Calculated properties

We ran transition-state theory on rev-vdW-DF2//r2SCAN+rVV10 on the reaction O-H* + MoO2Cl2 → O-MoO2Cl* + HCl at a full inhibitor layer of 1,3-dimethylimidazol-2-ylidene (bound by IMe + H* → C5H9N2*; 0.7 per nm²) on amorphous SiO2 with 4.1 OH/nm² (1.45 nm² periodic slab, gas held at 10 Pa) (remark: not checked against measurements; includes a rearrangement of the surface; one patch of a glass that a learned potential made; the slab has a lower form; with estimated vibrations) and found that its log10 of the net rate per site in s⁻¹, ignoring competing reactions (250 °C) is 0.2, its log10 of the net rate per site in s⁻¹, ignoring competing reactions (400 °C) is 0.1 and its log10 of the net rate per site in s⁻¹, ignoring competing reactions (550 °C) is 0.0. We ran transition-state theory on HSE06-D3(BJ)//r2SCAN+rVV10 on the reaction O-H* + WCl5 → O-WCl4* + HCl at a full inhibitor layer of (dimethylamino)trimethylsilane (bound by SiMe3(NMe2) + H* → SiC3H9* + C2H7N; 2.7 per nm²) on amorphous Al2O3 with 7.2 OH/nm² (1.11 nm² periodic slab, gas held at 10 Pa) (remark: not checked against measurements; from a constrained structure, not a true saddle; one patch of a glass that a learned potential made; the slab has a lower form; with estimated vibrations) and found that its log10 of the net rate per site in s⁻¹, ignoring competing reactions (250 °C) is -6.5, its log10 of the net rate per site in s⁻¹, ignoring competing reactions (400 °C) is -5.2 and its log10 of the net rate per site in s⁻¹, ignoring competing reactions (550 °C) is -4.3. We ran transition-state theory on HSE06-D3(BJ)//r2SCAN+rVV10 on the reaction N-H* + HfCp2Cl2 → N-Hf(C5H5)Cl2* + CpH (HfCp2Cl2 = dichlorobis(cyclopentadienyl)hafnium) on a-Si3N4 with 4.3 NH2/nm² and 4.3 NH/nm² (1.16 nm² periodic slab, gas held at 10 Pa) (remark: r2SCAN+rVV10 missed its lab check on sticking probabilities; a higher saddle may lie on the way; its edge-sharing tetrahedra may be unusually reactive; one patch of a glass that a learned potential made; the adsorbed and transition states count from slightly different forms of the surface; the slab has a lower form; with estimated vibrations) and found that its log10 of the net rate per site in s⁻¹, ignoring competing reactions (150 °C) is -9.9, its log10 of the net rate per site in s⁻¹, ignoring competing reactions (250 °C) is -8.5, its log10 of the net rate per site in s⁻¹, ignoring competing reactions (350 °C) is -7.5 and its log10 of the net rate per site in s⁻¹, ignoring competing reactions (450 °C) is -6.8. We ran transition-state theory on rev-vdW-DF2//r2SCAN+rVV10 on the reaction [C2H3O2]* + Mo(cht)(CO)3 → [C2H3O2]Mo(cht)(CO)2* + CO (Mo(cht)(CO)3 = tricarbonyl(cycloheptatriene)molybdenum) at a full inhibitor layer of acetic acid (bound by AcOH → C2H3O2* + ½ H2; 7.4 per nm²) on bare W(110) slab (1.48 nm² periodic slab, gas held at 10 Pa) (remark: not checked against measurements; an unconfirmed saddle; with estimated vibrations) and found that its log10 of the net rate per site in s⁻¹, ignoring competing reactions (150 °C) is -18.4, its log10 of the net rate per site in s⁻¹, ignoring competing reactions (250 °C) is -15.8 and its log10 of the net rate per site in s⁻¹, ignoring competing reactions (350 °C) is -14.0.